{"compound": "Sr2Cu2Ag", "space_group": "Immm", "method": "PBEsol", "bulk modulus [GPa]": 46}
{"compound": "Zr2PtS4Se2", "space_group": "P3m1", "method": "MACE-MPA-0+D3(BJ) (machine-learned potential)", "bulk modulus [GPa]": 40}
{"compound": "LaEuPd6Au4", "space_group": "Immm", "method": "PBEsol", "bulk modulus [GPa]": 138}
{"compound": "PtAl5", "space_group": "P-3m1", "method": "EAM (force field)", "remark": "doubtful: it relaxed to a cell whose proportions differ from the given one's by over 8%", "bulk modulus [GPa]": 93}
{"compound": "ScKF4", "space_group": "P4/mmm", "method": "SevenNet-0 (machine-learned potential)", "bulk modulus [GPa]": 70}
{"compound": "Ba2SrLaO4", "space_group": "C2/m", "method": "PBEsol", "bulk modulus [GPa]": 94}
{"compound": "TaV3In2C2", "space_group": "P3m1", "method": "PET-MAD-S 1.6 (machine-learned potential)", "bulk modulus [GPa]": 139}
{"compound": "Cd5OSe4", "space_group": "I-4m2", "method": "PET-OMAD-S (machine-learned potential)", "bulk modulus [GPa]": 58}
{"compound": "Ca3BiBrCl2", "space_group": "P4/mmm", "method": "vdW-DF2", "bulk modulus [GPa]": 31}
{"compound": "Ga2Br4ICl", "space_group": "Cm", "method": "rVV10", "bulk modulus [GPa]": 20}
{"compound": "ScHf3Zr", "space_group": "Cm", "method": "PBEsol", "bulk modulus [GPa]": 94}
{"compound": "SrAgZn2In", "space_group": "Imm2", "method": "PBEsol", "bulk modulus [GPa]": 57}
{"compound": "TaTiV2N4", "space_group": "Pmm2", "method": "MACE-MPA-0 (machine-learned potential)", "bulk modulus [GPa]": 302}
{"compound": "MoIr2Cu", "space_group": "I4/mmm", "method": "r2SCAN", "bulk modulus [GPa]": 304}
{"compound": "CsYTe2", "space_group": "R3m", "method": "PET-OMat-S+D3(BJ) (machine-learned potential)", "bulk modulus [GPa]": 29}
{"compound": "SrS2", "space_group": "I4/mcm", "method": "PBEsol", "bulk modulus [GPa]": 54}
{"compound": "ordered Al0.25In0.75P0.75Sb0.25", "space_group": "Pm", "method": "PET-OMat-S (machine-learned potential)", "bulk modulus [GPa]": 55}
{"compound": "Rh3Mg2In", "space_group": "P4/mmm", "method": "PET-OMat-S (machine-learned potential)", "bulk modulus [GPa]": 122}
{"compound": "VMoN2", "space_group": "Pnnm", "method": "PET-MAD-S 1.6 (machine-learned potential)", "bulk modulus [GPa]": 294}
{"compound": "NiRh3Si8", "space_group": "Pm-3m", "method": "r2SCAN", "bulk modulus [GPa]": 171}
{"compound": "LiSr2AuO4", "space_group": "P4/mmm", "method": "HSE03+SOC", "bulk modulus [GPa]": 95}
{"compound": "CuInTe2", "space_group": "Pmn21", "method": "PBEsol", "bulk modulus [GPa]": 49, "experimental value": "CuInTe2 (chalcopyrite, I-42d): bulk modulus = 45.4 GPa"}
{"compound": "MgNiO2", "space_group": "I41/amd", "method": "rigid-ion Morse (force field)", "remark": "not the ground state", "bulk modulus [GPa]": 181}
{"compound": "MgTiCuIn", "space_group": "P4mm", "method": "PET-OMat-S (machine-learned potential)", "bulk modulus [GPa]": 76}